GAM predicts that CsScCdCl₆ (P312) (remark: doubtful) has an orientationally averaged effective hole mass (harmonic average) of 6.858 m0.

r2SCAN meta-GGA predicts that GaAlAsSb (P3m1) has an orientationally averaged effective hole mass (harmonic average) of 0.166 m0, a G_H of 38.40 GPa, an E_Hill of 95.72 GPa, an elastic stiffness constant C11 of 120.2 GPa and an elastic stiffness constant C12 of 40.22 GPa.

r2SCAN meta-GGA predicts that AcAg₂BS₄ (I222) has an orientationally averaged effective hole mass (harmonic average) of 0.463 m0.

SCAN+rVV10 gives Cs₂CdSeS (Ima2) an orientationally averaged effective hole mass (harmonic average) of 1.705 m0 and a mixing energy relative to Cs₂CdS₂ and Cs₂CdSe₂ in the Ibam structure of 3.420 meV atom⁻¹.

DFT (PBEsol) gives GaAl₄N₅ (Imm2) (remark: doubtful) an orientationally averaged effective hole mass (harmonic average) of 0.895 m0.

HLE17 gives Ca₂ThS₄ (Cmmm) (remark: doubtful) an orientationally averaged effective hole mass (harmonic average) of 1.954 m0.

DFT (PBEsol) gives YSc3Ga2N6 (P2/m) an orientationally averaged effective hole mass (harmonic average) of 0.293 m0, a G_H of 116.5 GPa, an E_Hill of 290.4 GPa, a Poisson's ratio (Hill) of 0.246 and an aggregate compressional wave velocity V_P of 7.927 km s⁻¹.

r2SCAN meta-GGA predicts that BaSr₂V₂O₈ (R3m) has an orientationally averaged effective hole mass (harmonic average) of 2.373 m0 and a maximum zone-centre vibrational frequency of the computational cell of 912.5 cm⁻¹.

r2SCAN meta-GGA gives Cs2PtCl2Br2 (Pmm2) (remark: doubtful) an orientationally averaged effective hole mass (harmonic average) of 4.880 m0.

r2SCAN meta-GGA gives B₅PAs₃Sb (R3m) an orientationally averaged effective hole mass (harmonic average) of 0.276 m0.

r2SCAN meta-GGA predicts that CaP₄ (P2₁/c) has an orientationally averaged effective hole mass (harmonic average) of 0.571 m0.

revTPSS predicts that LiAuO₂ (Cmcm) (remark: doubtful) has an orientationally averaged effective hole mass (harmonic average) of 1.902 m0.

DFT (PBEsol) gives KSrBiBr₆ (P312) (remark: doubtful) an orientationally averaged effective hole mass (harmonic average) of 3.818 m0.

r2SCAN+rVV10 predicts that Sn₂PtSe₅S (Cm) has an orientationally averaged effective hole mass (harmonic average) of 0.419 m0, a maximum zone-centre vibrational frequency of the computational cell of 294.0 cm⁻¹ and a mixing energy relative to Sn₂PtSe₆ and Sn₂PtS₆ in the P3̄1m structure of 2.753 meV atom⁻¹.

DFT (PBEsol) gives BeZn₄SeTe₄ (R3m) an orientationally averaged effective hole mass (harmonic average) of 0.235 m0, a G_H of 26.99 GPa, an E_Hill of 69.47 GPa, an elastic stiffness constant C11 of 94.65 GPa and an elastic stiffness constant C12 of 35.66 GPa.

DFT (PBEsol) predicts that Sn₂Ge₃Se₂TeS₂ (Cm) has an orientationally averaged effective hole mass (harmonic average) of 0.173 m0 and a maximum zone-centre vibrational frequency of the computational cell of 216.8 cm⁻¹.

Experiment gives Al0.5Ga0.5Sb (alloy, F-43m) a Knoop hardness of 335 kgf/mm² (polycrystal). DFT-LDA gives GaAlSb₂ (Pmm2) an orientationally averaged effective hole mass (harmonic average) of 0.107 m0, a G_H of 31.96 GPa, an E_Hill of 80.79 GPa, a Poisson's ratio (Hill) of 0.264 and a Vickers hardness H_V from an empirical formula of 4.825 GPa.

r2SCAN+D3(BJ)-ATM predicts that K₃Na₃Sb₂AsH₃ (R3) has an orientationally averaged effective hole mass (harmonic average) of 0.778 m0.

TASK predicts that NaCu₃TiS₄ (P4̄3m) has an orientationally averaged effective hole mass (harmonic average) of 0.902 m0.

PBEsol+D3(BJ) gives BaLaAgS₃ (Cmcm) an orientationally averaged effective hole mass (harmonic average) of 0.557 m0.

r2SCAN+D3(BJ)-ATM predicts that Cs2SI2Cl2Br2 (Fmmm) has an orientationally averaged effective hole mass (harmonic average) of 0.341 m0.

r2SCAN meta-GGA predicts that InAl₂P₂N (P3m1) has an orientationally averaged effective hole mass (harmonic average) of 0.295 m0.

r2SCAN+rVV10 predicts that KTlPb₂Br₆ (R3) has an orientationally averaged effective hole mass (harmonic average) of 0.448 m0.

DFT (PBEsol) predicts that RbKSe₆At₂ (R3) (remark: doubtful) has an orientationally averaged effective hole mass (harmonic average) of 0.789 m0.